Calculated properties

[PBEsol] Mg2InSbN4 (Pmn21) (remark: doubtful: two programs disagree under PBEsol): formation energy = -0.3 eV/atom
[r2SCAN] InAl5N4P2 (#146): formation energy = -0.9 eV/atom
[BLYP] La2NiZnSi2 (#25) (remark: doubtful: it includes the strain energy of another functional's geometry): formation energy = -0.6 eV/atom
[AM05] GaSb4P2As3 (I-4m2): formation energy = 0.2 eV/atom
[r2SCAN+SOC] TaAlPt3 (#63): formation energy = -0.8 eV/atom
[HSE06] CsRb3Te2 (#115): formation energy = -1.1 eV/atom
[r2SCAN+rVV10] Li2SrSe2 (P-3m1): formation energy = -1.8 eV/atom
[WC] BaIr2Ru (#160) (remark: doubtful: it includes the strain energy of another functional's geometry): formation energy = 0.2 eV/atom
[SevenNet-l3i5 (machine-learned potential)] CaLaPt (Cmcm): formation energy = -0.8 eV/atom
[PET-OMat-S (machine-learned potential)] Sr2BN2I (#166): formation energy = -1.4 eV/atom
[MACE-MPA-0 (machine-learned potential)] calcite calcium carbonate: formation energy = -2.5 eV/atom; vs experimental value: formation enthalpy -1206.9 kJ/mol (calcite)
[LDA] Y5SbAs4 (#71) (remark: doubtful: it includes the strain energy of another functional's geometry): formation energy = -1.5 eV/atom
[AM05] Ir3Ga2Al (#123) (remark: doubtful: it includes the strain energy of another functional's geometry): formation energy = -0.6 eV/atom
[SevenNet-l3i5 (machine-learned potential)] Ag2ZnBr4 (I-4): formation energy = -0.7 eV/atom
[SCAN] InNi2Si2 (#139) (remark: doubtful: it includes the strain energy of another functional's geometry): formation energy = -0.1 eV/atom
[r2SCAN] TaV2C3 (#187) (remark: doubtful): formation energy = -0.2 eV/atom
[rSCAN] AgIrS2 (#166) (remark: doubtful: it includes the strain energy of another functional's geometry): formation energy = -0.4 eV/atom
[r2SCAN+rVV10] CdBi2PbO6 (R3): formation energy = -1.2 eV/atom
[PBEsol] Zr3BN (#155): formation energy = -1.0 eV/atom
[mBEEF] TiSn2SSe5 (P3m1) (remark: doubtful: it includes the strain energy of another functional's geometry): formation energy = -0.6 eV/atom
[HSE06] Si5Ge3 (P1): formation energy = 0.2 eV/atom
[PBEsol] Be2Cd2HgSe5 (#160): formation energy = -0.5 eV/atom
[PET-OMAD-S (machine-learned potential)] ScInN2 (#166): formation energy = -0.9 eV/atom
[r2SCAN+D3(BJ)] Cs2GaScO4 (#10): formation energy = -2.2 eV/atom